Computed values

thermal (non-plasma) ALD of TiSi2 on the Si/Ti-terminated C54-TiSi2(131) surface (lattice axes a < b < c), TiF4 first, then SiH3Cl, doses: 10 Pa for 2 s then 100 Pa for 10 s, with 5 s purges by a mean-field microkinetic model on optB88-vdW//rev-vdW-DF2 (worse than guessing on published processes) (remark: this model missed its lab check; some by-products' volatility is assumed; saturation is unsure, as dense layers rebuild the surface; near this end, the outcome rests on a by-product's vapour pressure, which is very unsure) => lower limit of the ALD temperature window (scanned from 50 to 400 °C) 400 °C, highest temperature of the ALD window, scanned from 50 to 400 °C 400 °C
thermal atomic layer deposition of W on W(110) using WOCl4, HI and H2, pulsed in that order, doses: 10 Pa for 2 s then 100 Pa for 10 s then 100 Pa for 10 s, with 5 s purges by a mean-field microkinetic model on rev-vdW-DF2 (worse than guessing on published processes) (remark: this model missed its lab check; the precursor may go on decomposing, so the real window may end far lower; the film may be impure; by-products leave only because the model's crowding weakens their binding; the window has gaps; near this end, growth may be false, as it's under a layer whose volatility is assumed) => lower limit of the ALD temperature window (scanned from 50 to 400 °C) 75 °C
thermal ALD of Ir on Ir(211) from Ir(C2H4)2(acac), then O2, then H2, doses: 10 Pa for 2 s then 100 Pa for 10 s then 100 Pa for 10 s, with 5 s purges, acac: acetylacetonate by a mean-field microkinetic model on r²SCAN+rVV10//rev-vdW-DF2 (worse than guessing on published processes) (remark: this model missed its lab check; every site acts as a step edge in the model; the model has no sink for the precursor's carbon, so any that stays limits growth) => lower limit of the ALD temperature window (scanned from 50 to 400 °C) 150 °C
thermal ALD of Rh on Rh(211) from Rh(EtCp)(chd), then O3, then H2, doses: 10 Pa for 2 s then 100 Pa for 10 s then 100 Pa for 10 s, with 5 s purges, chd: 1,3-cyclohexadiene by a mean-field microkinetic model on r²SCAN+rVV10//rev-vdW-DF2 (worse than guessing on published processes) (remark: this model missed its lab check; every site acts as a step edge in the model; the precursor already loosens a ligand as it lands; the model has no sink for the precursor's carbon, so any that stays limits growth; saturation is unsure, as dense layers rebuild the surface; the slab's lower magnetic state isn't used; near this end, the cycles swing, perhaps falsely, and their mean is taken) => lower limit of the ALD temperature window (scanned from 50 to 400 °C) 175 °C
thermal atomic layer deposition of ruthenium on Ru(10-15) from (2,4-dimethylpentadienyl)(ethylcyclopentadienyl)ruthenium and then H2O, doses: 10 Pa for 2 s then 100 Pa for 10 s, with 5 s purges, dmpd: 2,4-dimethylpentadienyl by a mean-field microkinetic model on r²SCAN+rVV10//rev-vdW-DF2 (worse than guessing on published processes) (remark: this model missed its lab check; every site acts as a step edge in the model; the precursor already loosens a ligand as it lands; the model has no sink for the precursor's carbon, so any that stays limits growth) => lower limit of the ALD temperature window (scanned from 50 to 400 °C) 275 °C
thermal ALD of Cu on Cu(111) from [Cu(Me-amd)]2, then CH3CH2I, then H2, doses: 10 Pa for 2 s then 100 Pa for 10 s then 100 Pa for 10 s, with 5 s purges, Me-amd: N,N'-dimethylacetamidinate by a mean-field microkinetic model on r²SCAN+rVV10//rev-vdW-DF2 (worse than guessing on published processes) (remark: this model missed its lab check; the precursor already loosens a ligand as it lands; the model has no sink for the precursor's carbon, so any that stays limits growth) => lower limit of the ALD temperature window (scanned from 50 to 400 °C) 75 °C
thermal ALD of Co on Co(0001) from Co(Me-amd)2, then chd, doses: 10 Pa for 2 s then 100 Pa for 10 s, with 5 s purges, Me-amd: N,N'-dimethylacetamidinate, chd: 1,3-cyclohexadiene by a mean-field microkinetic model on r²SCAN+rVV10//rev-vdW-DF2 (worse than guessing on published processes) (remark: this model missed its lab check; the model has no sink for the precursor's carbon, so any that stays limits growth; the precursor may be bound too weakly, as this method favours another spin; saturation is unsure, as dense layers rebuild the surface) => lower limit of the ALD temperature window (scanned from 50 to 400 °C) 50 °C